Computed values

[GGA-PBEsol] CoNiSi4 [R-3m, rhombohedral], neutral cobalt self-interstitial, 24-atom host supercell: maximum atomic displacement in the host lattice = 0.083 angstrom
[GGA-PBEsol] Ge2N4Si [P21/m, monoclinic], neutral silicon self-interstitial, 28-atom host supercell: maximum atomic displacement in the host lattice = 0.511 angstrom
[r2SCAN meta-GGA] δ-tungsten mononitride, neutral carbon interstitial defect, 36-atom host supercell: maximum atomic displacement in the host lattice = 0.675 angstrom
[GGA-PBEsol] GeHfN8Si4 [I-4, tetragonal], neutral germanium self-interstitial, 28-atom host supercell: maximum atomic displacement in the host lattice = 1.185 angstrom
[GGA-PBEsol] GaAl4P5 [Cm], neutral Cu interstitial, 30-atom cell: maximum atomic displacement in the host lattice = 0.061 angstrom
[GGA-PBEsol] Zr3CN2 [P-3m1], neutral N interstitial, 36-atom cell: maximum atomic displacement in the host lattice = 0.172 angstrom
[r2SCAN meta-GGA] B8Sc3Y [P6/mmm, hexagonal], neutral carbon interstitial defect, 24-atom host supercell: maximum atomic displacement in the host lattice = 0.433 angstrom
[GGA-PBE] tantalum carbide [I4/mmm, tetragonal], neutral oxygen interstitial defect, biaxially strained by -2% in the (001) plane, cell of 32 atoms: maximum atomic displacement in the host lattice = 0.341 angstrom
[GGA-PBE] zinc-blende InP [F-43m], neutral P interstitial, 32-atom cell: maximum atomic displacement in the host lattice = 0.889 angstrom
[r2SCAN+D3(BJ)] ordered HfS1.5Se0.5 [P3m1, trigonal], neutral sulfur self-interstitial, 24-atom host supercell: maximum atomic displacement in the host lattice = 1.038 angstrom
[GGA-PBE] Cu3Au-type MnPt3, neutral hydrogen interstitial defect, 32-atom host supercell: maximum atomic displacement in the host lattice = 0.074 angstrom
[GGA-PBEsol] ordered Ge1.5Si1.5N4 [R3, rhombohedral], neutral silicon self-interstitial, 28-atom host supercell: maximum atomic displacement in the host lattice = 1.365 angstrom
[r2SCAN meta-GGA] InGa2AlSb4 [P1], neutral Ga interstitial, 32-atom cell: maximum atomic displacement in the host lattice = 0.204 angstrom
[r2SCAN meta-GGA] C3Hf2Ti [P-3m1, trigonal], neutral carbon self-interstitial, 24-atom host supercell: maximum atomic displacement in the host lattice = 0.393 angstrom
[GGA-PBEsol] Al3BN4 [P-42m, tetragonal], neutral aluminum self-interstitial, biaxially strained by +2.4% in the (001) plane, cell of 32 atoms: maximum atomic displacement in the host lattice = 1.813 angstrom
[rev-vdW-DF2] Ge2BiSbS5 [R3m], neutral Li interstitial, 36-atom cell: maximum atomic displacement in the host lattice = 0.130 angstrom
[GGA-PBEsol] PtPdTe2Se2 [P3m1], neutral Pd interstitial, 36-atom cell: maximum atomic displacement in the host lattice = 0.298 angstrom
[GGA-PBEsol] AlGa4InP6 [P1, triclinic], neutral indium self-interstitial, 24-atom host supercell: maximum atomic displacement in the host lattice = 2.461 angstrom
[DFT-LDA] dihafnium silicide [I4/mcm, tetragonal], neutral hydrogen interstitial defect, 24-atom host supercell: maximum atomic displacement in the host lattice = 0.042 angstrom
[GGA-PBEsol] CdO3Zn2 [P63mc, hexagonal], neutral cadmium self-interstitial, 36-atom host supercell: maximum atomic displacement in the host lattice = 1.691 angstrom
[GGA-PBEsol] SrCaPBr [P4/mmm], neutral Br interstitial, 32-atom cell: maximum atomic displacement in the host lattice = 2.865 angstrom
[r2SCAN meta-GGA] SnSiGeO6 [P1], neutral O vacancy (site 1 of 6), 27-atom cell: maximum atomic displacement in the host lattice = 0.525 angstrom
[PBE+D3(BJ)] Ga4S2SeTe [P3m1, trigonal], neutral hydrogen interstitial defect, 32-atom host supercell: maximum atomic displacement in the host lattice = 0.747 angstrom
[rev-vdW-DF2] graphite (carbon) [P63/mmc, hexagonal], neutral oxygen interstitial defect, 36-atom host supercell: maximum atomic displacement in the host lattice = 0.205 angstrom
[r2SCAN meta-GGA] Si5C4Ge [Cm], neutral H interstitial, 30-atom cell: maximum atomic displacement in the host lattice = 0.160 angstrom
[GGA-PBEsol] CGe3Si6Sn2 [P1, triclinic], neutral carbon-on-silicon antisite (site 5 of 6), 36-atom host supercell: maximum atomic displacement in the host lattice = 0.390 angstrom
[GGA-PBE] ClCsFRb [P4mm, tetragonal], neutral fluorine-site vacancy, 32-atom host supercell: maximum atomic displacement in the host lattice = 1.172 angstrom
[GGA-PBEsol] C3NbTaTi [Pm, monoclinic], neutral oxygen interstitial defect, 24-atom host supercell: maximum atomic displacement in the host lattice = 0.265 angstrom
[GGA-PBE] LiNOSi [Pca21, orthorhombic], neutral lithium self-interstitial, 32-atom host supercell: maximum atomic displacement in the host lattice = 0.983 angstrom
[GGA-PBEsol] CaLi2 [Fd-3m, cubic], neutral hydrogen interstitial defect, 24-atom host supercell: maximum atomic displacement in the host lattice = 0.145 angstrom
[GGA-PBEsol] HfO3SZr [Pmm2, orthorhombic], neutral zirconium self-interstitial, 24-atom host supercell: maximum atomic displacement in the host lattice = 0.551 angstrom
[GGA-PBE] ReMoO6 [P4mm], neutral H interstitial, 32-atom cell: maximum atomic displacement in the host lattice = 0.466 angstrom